Calculated properties

We ran ωB97M-V/SMD//B3LYP-D4 with no outer waters and a literature proton hydration energy on the ionization of [Ru(C$_2$H$_3$N$_3$)(H$_2$O)$_5$]²⁺ in water to H⁺ and the conjugate base [Ru(C$_2$H$_2$N$_3$)(H$_2$O)$_5$]⁺ (ligand, in any protonation state: 1,2,4-triazole) (remark: this method missed its lab check; the method's mean absolute error on like measurements is 4.1 log units) and found that its acid ionization constant (pK_a) at 25 °C is 4.8 and its standard Gibbs free energy of reaction at 25 °C is 27.3 kJ/mol.
When a free pair of neutral silver and iridium atoms (lowest-lying state found, rV(r)/(Z_1Z_2) in atomic units) is calculated with scalar-relativistic r2SCAN (remark: not checked against measurements; lacks spin-orbit coupling, which matters here), the screening function φ(1.8 Å) is 0.000207, the screening function φ(2 Å) is 3e-05, the screening function φ(2.2 Å) is -5.49e-05 and the screening function φ(2.4 Å) is -9.04e-05.
When the reaction Ti(CH3CH(CH2)CH3)(N(CH3)2)2Cl* → Ti(N(CH3)2)2Cl* + CH3CH(CH2)CH3* on Al-terminated Al3Ti(110) is calculated with harmonic transition-state theory on RPBE//rev-vdW-DF2, the base-10 logarithm of the forward reaction rate constant in s⁻¹ at 200 °C is 10.3, the base-10 logarithm of the forward reaction rate constant in s⁻¹ at 300 °C is 10.9, the base-10 logarithm of the forward reaction rate constant in s⁻¹ at 400 °C is 11.2 and the log10 of the backward rate constant in site⁻¹ s⁻¹ at 300 °C and unit coverages is -0.2.
When the reaction O-H* + Ru(chd)(CO)3 → O-Ru(CO)3(chd·H)* (Ru(chd)(CO)3 = tricarbonyl(1,3-cyclohexadiene)ruthenium) on amorphous HfO$_2$ film surface with an areal OH density of 6.7/nm² (supercell area 1.19 nm², p$_{gas}$ = 10 Pa) is calculated with transition-state theory on optB88-vdW//r2SCAN+rVV10 (remark: r2SCAN+rVV10 missed its lab check on sticking probabilities; a lower path may exist; includes a surface proton's move; one patch of a glass that a learned potential made; the product can fall back, so it assumes a further step that takes 1 s; with estimated vibrations), the log10 of the site-normalized net reaction rate in s⁻¹ at 150 °C, with competing channels neglected is -20.0, the log10 of the site-normalized net reaction rate in s⁻¹ at 250 °C, with competing channels neglected is -18.9, the log10 of the site-normalized net reaction rate in s⁻¹ at 350 °C, with competing channels neglected is -18.2 and the log10 of the site-normalized net reaction rate in s⁻¹ at 450 °C, with competing channels neglected is -17.6.
When the reaction O-H* + O-Sn(NMe2)3* → (O)2Sn(NMe2)2* + HNMe2 (later ligand exchange; following O-H* + Sn(NMe2)4 → O-Sn(NMe2)3* + HNMe2; the grafted Sn is bonded to one O and one OH of the surface) on hydroxylated rutile SnO2(110), with 4.7 terminal OH and 4.7 bridging OH per nm² (1.29 nm² cell) is calculated with r2SCAN+rVV10 (remark: sensitive to the slab's thickness), the zero-point correction to the activation barrier is 0.01 eV.
When the reaction MoO2(acac)2(g) + 1/2 CH3OH(g) → Mo(s) + 4 CH3CHO(g) + 5/2 CO(g) (acac: acetylacetonate) is calculated with RPBE//rev-vdW-DF2 (remark: this method missed its lab check, putting depositions too far uphill), the reaction energy from total electronic energies is 4.71 eV, the reaction free energy at 200 °C with each gas at 1 bar is 0.23 eV, the reaction free energy at 300 °C with each gas at 1 bar is -0.61 eV and the reaction free energy at 400 °C with each gas at 1 bar is -1.44 eV.
When a recoiling Si atom in SiGe in F-43m (bonded to 4 Ge, 144-atom cell at 0 K, kicked about 3° off [111], 3° from pointing at a bonded neighbour, on a line that passes 0.1 Å from the Ge atom 2.4 Å ahead, one trajectory after a recoil of 15.7 eV) is calculated with r2SCAN molecular dynamics, the residual Ge vacancy count is 0.00, the residual Si vacancy count is 1, the total number of atoms left in interstitial, off-lattice or antisite positions is 2, the number of atoms relocated to another lattice site of their own species is 0.00 and the distance between the initial and final positions of the primary knock-on atom (PKA) is 1.4 Å.
When a Cl atom (bonded to Ta; Cl-Ta 2.26 Å; one of 2 alike) of intact adsorbed TaCl5 on amorphous Al$_2$O$_3$ surface at a coverage of 7.2 F atoms per nm² (areal coverage of 0.90 per square nanometer) is calculated with r2SCAN on r2SCAN+rVV10 geometries (remark: one small patch, and a learned potential made the glass; the surface is metastable, as it has a lower form; a bond of the surface opens), the Bader charge on Cl in the ground state is -0.45 e, the Bader charge of Cl with the core hole (hole charge included) is 0.14 e, the adsorbate Bader electron gain in the core-hole state (overstates charge transfer) is 0.15 and the initial-state ΔBE(Cl 2p3/2) range across like atoms (max − min) is 0.15 eV.
We ran rev-vdW-DF2 on CH$_2$OH adspecies on the Si termination of TaSi$_2$(10$\bar{1}$2) (remark: this method missed its lab check) and found that its reaction energy to form it from the gases CH$_4$, H$_2$O and H$_2$ is 0.62 eV.
We ran rev-vdW-DF2//r2SCAN+rVV10 on CF4 adsorbed on hydroxylated monoclinic ZrO2(-111), with 4.5 bridging OH per nm² (coverage 0.75 per nm², intact) (remark: not checked against measurements) and found that its E$_{ad}$ (negative values indicate attraction to the surface) is -0.24 eV.
We ran LAK on r2SCAN geometries on a Ga atom (bonded to 5 O; to 4 O without the defect; 3.35 Å from the defect) at an O vacancy (charge +2; the missing O was bonded to 3 Ga; nearest metals Ga at 2.3 Å, Ga at 2.4 Å, Ga at 2.7 Å, Ga at 3.0 Å and Ga at 3.3 Å) in amorphous Ga2O3 (remark: such values missed their lab check; a learned potential made the glass) and found that its C_Q(⁷¹Ga) is 17.7 MHz.
We ran transition-state theory on ωB97M-V//r2SCAN+rVV10 on the etch step (*O)3Si(OH) + COF2(g) → (*O)3SiF + COF(OH)(g) (COF2 replacing OH) on OH-covered SiO$_2$ (101) surface (α-cristobalite model) with 4.9 (Si-O)3Si-OH groups per nm² (A = 1.63 nm² per surface cell) (remark: r2SCAN+rVV10 missed its lab check on barriers) and found that its log10 of the rate of passing over the activation barrier in s⁻¹ per available site, gas reactant at 1 Torr, 25 °C is -15.2, its log10 of the rate of passing over the activation barrier in s⁻¹ per available site, gas reactant at 1 Torr, 250 °C is -8.7, its log10 of the rate of passing over the activation barrier in s⁻¹ per available site, gas reactant at 1 Torr, 600 °C is -5.1, its log10 k (k in s⁻¹) at 25 °C, starting from the adsorbed state is -10.4, its log10 k (k in s⁻¹) at 250 °C, starting from the adsorbed state is -1.3 and its log10 k (k in s⁻¹) at 600 °C, starting from the adsorbed state is 3.4.
When an O atom (neighbours Ga at 1.90 Å (which has 6 O), Zn at 2.02 Å (4 O), In at 2.12 Å (5 O), In at 2.29 Å (6 O)) in non-crystalline In–Ga–Zn oxide with [In]:[Ga]:[Zn] = 2:1:1 (pristine structure from quench run 3) is calculated with r2SCAN (remark: not checked against measurements; a learned potential made the glass), the O 1s XPS binding energy shift (initial-state approximation) referenced to the mean of all O sites in the defect-free film is 0.05 eV.
We ran ωB97X-D3(BJ) on gaseous Mo(iPrCp)⁺ (triplet, rearranged, cation of: (isopropylcyclopentadienyl)molybdenum) and found that its zero-point energy correction is 4.600 eV.
We ran scalar-relativistic PBE0 on an isolated pair of neutral Ti and As atoms (lowest electronic state found, spin-unrestricted) (remark: unlike r2SCAN's) and found that its net number of unpaired spins at a separation of 1.6 Å is 1.
When the S-for-Al substitution at the coincidence-type interphase boundary between (111)-oriented Al$_3$Sc and (0001)-oriented Ti (replacing one Al atom 0.6 Å from the interface, one solute per 0.87 nm², 1:4 commensurate surface cells, twist angle 0°, in-plane strains of -1.6% and -1.6% in Ti) is calculated with r2SCAN (remark: not checked against measurements; an idealized interface, with no sites tried inside the Ti), the solute segregation energy, referenced to a substitutional site in bulk Al$_3$Sc (negative values favour segregation) is -1.40 eV.
We ran r2SCAN+rVV10 on an isolated Mo adatom on Ta(110) with 25% Sb in the top layer (remark: this method missed its lab check on metal adatoms; the adatom is metastable, as it's lower once it enters or rearranges the surface; the adatom is partly embedded, or the surface buckles under it; the added element's arrangement is assumed) and found that its adsorption energy relative to the free atom (negative = bound) is -4.304 eV.
When an O atom (bonded to 4 In; 2.78 Å from the defect) at an O vacancy (charge +2; the missing O was bonded to 2 In and 1 Ga; nearest metals In at 2.4 Å, In at 2.5 Å, Ga at 3.0 Å, In at 3.2 Å and Ga at 3.4 Å) in amorphous ternary oxide containing indium and gallium in a mole ratio of 3 to 1 is calculated with LAK on r2SCAN geometries (remark: such values missed their lab check; a learned potential made the glass), the C_Q (e²qQ/h) of ¹⁷O is -2.90 MHz.
When the decomposition of surface-bound CH$_3$C(C)CH$_2$ to surface-bound CH$_3$C(C)CH and hydrogen adatom on Ru(10$\bar{1}$5) is calculated with harmonic transition-state theory on r2SCAN+rVV10//rev-vdW-DF2 (remark: the same calculation in rev-vdW-DF2 missed its lab check on barriers), the base-10 logarithm of the forward reaction rate constant in s⁻¹ at 200 °C is 10.7, the base-10 logarithm of the forward reaction rate constant in s⁻¹ at 300 °C is 11.2, the base-10 logarithm of the forward reaction rate constant in s⁻¹ at 400 °C is 11.5 and the log10 of the backward rate constant in site⁻¹ s⁻¹ at 300 °C and unit coverages is 6.9.
When the gas-phase reaction Cd(NEtMe)2 → Cd(NEtMe) + NEtMe is calculated with PBE0-D3(BJ), the Cd-N bond length to the leaving ligand in the reactant is 2.000 Å, the summed Wiberg-Mayer bond order to the departing ligand is 0.52, the relaxed force constant of the bond that breaks is 245 N/m, the net Bader charge on the leaving group in the reactant is -0.50 e and the non-ZPE-corrected dissociation energy to fragments in their unrelaxed geometries is 231 kJ/mol.
When one NH3 molecule in Si$_{36}$F$_8$O$_{68}$ model of FSG (SiOF) containing 7 atom % F (at one supercell's bottleneck, ringed by 8 Si and 8 O atoms and centred 2.28 Å from the nearest atom of the empty host, with a closest H–O contact of 2.07 Å) is calculated with PBE0-D3(BJ) on r2SCAN+rVV10 geometries (remark: not checked against measurements; the glass is a bond-switching model), the activation energy of permeability (peak of the lowest-barrier path across the glass, gas-phase reference) is 0.15 eV and the activation energy for diffusion, from the most stable site to the top of the easiest path through the glass is 0.75 eV.
When an excess Rh atom in non-crystalline Al$_2$O$_3$ (E$_F$ at midgap) is calculated with HSE06 on r2SCAN geometries (remark: not checked against measurements; a learned potential made the glass), the minimum-energy charge state q is 1 e.
We ran scalar-relativistic PBE0 on a free pair of neutral chlorine and tin atoms (most stable electronic state found, E = 0 for the dissociated atoms) (remark: not checked against measurements) and found that its E$_{int}$ at R = 0.6 Å is 911.9 eV, its E$_{int}$ at R = 0.7 Å is 542.0 eV, its E$_{int}$ at R = 0.8 Å is 328.1 eV, its E$_{int}$ at R = 0.9 Å is 207.1 eV, its E$_{int}$ at R = 1 Å is 135.8 eV and its E$_{int}$ at R = 1.1 Å is 90.96 eV.
We ran HSE06 on Zr$_2$Ni$_3$Si$_4$ in Cmce (relaxed using the r2SCAN functional, a the shortest axis and b the longest) and found that its ⟨v$_F$⟩ is 5.33 ×10⁵ m/s.
When one impact of a neutral 25 eV Ar atom on F/Si(100)-(2×1) (two F per dimer, one on each atom) (incident along the normal, aimed at a point 0.1 Å from the highest atom, which is F, on a line that passes 0.11 Å from F 1.5 Å above the top and 0.60 Å from Si at the top, slab at 0 K, depths below the host's highest atom, negative above it) is calculated with r2SCAN molecular dynamics (remark: one trajectory, not a mean), the slab kinetic energy at 1.2 fs is 0.00 eV, the slab kinetic energy at 7.1 fs is 0.00 eV, the slab kinetic energy at 13.1 fs is 0.08 eV, the slab kinetic energy at 19.9 fs is 3.78 eV, the slab kinetic energy at 21.6 fs is 6.24 eV and the slab kinetic energy at 47 fs is 18.62 eV.
When CaCo$_2$Si$_2$ in I4/mmm (Fuchs–Sondheimer p = 0, no grain-boundary scattering, averaged over orientations) is calculated with r2SCAN + a Boltzmann size-effect model (remark: not checked against measurements; its bulk resistivity comes from a calculation that missed its lab check), the ρ$_{film}$ (5 nm, 295 K) is 27.6 uOhm cm, the ρ$_{film}$ (10 nm, 295 K) is 20.2 uOhm cm, the ρ$_{film}$ (20 nm, 295 K) is 16.1 uOhm cm and the ρ$_{film}$ (50 nm, 295 K) is 13.5 uOhm cm.
We ran r2SCAN with HSE06 band edges on interstitial Al in α-quartz GeO2 in P3121 (in the growth that favours it most, with chemical potentials relative to the elements of -4.44 eV for Al) (remark: a lower state may be missing; an unsure finite-size correction; not checked against measurements) and found that its E$_{form}$ at the VBM (q = +3) is -6.17 eV and its defect formation energy with E$_F$ halfway between the VBM and CBM is 2.06 eV.
We ran rev-vdW-DF2 on SiH2OH adsorbed on Si-terminated Mo5Si3(110) (remark: this method missed its lab check) and found that its reaction energy to form it from the gases H$_2$O, SiH$_4$ and H$_2$ is -2.14 eV.
When the gas-phase dissociative ionization e⁻ + TaCl4(dmae) → TaCl4 + dmae⁺ (rearranged) + 2 e⁻ (dmae: 2-dimethylaminoethoxo) is calculated with ωB97M-V//ωB97X-D3(BJ) (remark: not checked against measurements), the thermochemical threshold at 0 K is 9.73 eV.
When the 12 non-hydroxyl O atoms (those within 4 Å of the defect) at interstitial H (charge +1; as a hydroxyl; nearest metals Ga at 2.4 Å, In at 2.5 Å, Ga at 2.6 Å, In at 2.7 Å and Ga at 2.8 Å) in amorphous ternary oxide containing indium and gallium in a mole ratio of 1 to 2 is calculated with r2SCAN (remark: not checked against measurements; a learned potential made the glass; without the cell's charged background, about 0.2 eV higher per unit of positive charge), the initial-state ⟨E$_B$(defect) − E$_B$(no defect)⟩ for the O 1s level of the same atoms is 0.07 eV.
We ran RPBE//rev-vdW-DF2 on decomposition of adsorbed CH$_3$N(CH)CCH to adsorbed CH$_3$NCCH and adsorbed CH on Al/Co-terminated CoAl(110) (remark: not checked against measurements) and found that its reaction energy with each species adsorbed separately is -0.07 eV.
When ZrO$_2$:(La,Nb) in the polar Pca2₁ phase, on 6.25% and 6.25% of cation sites respectively (zero stress, single Zr$_{28}$La$_2$Nb$_2$O$_{64}$ SQS cell, homogeneous polarization switching with polar and spacer layers interchanged) is calculated with r2SCAN+rVV10, the saddle-point volume per cation site is 34.65 Å^3 and the calculated band gap E$_g$ (at the transition state) is 3.60 eV.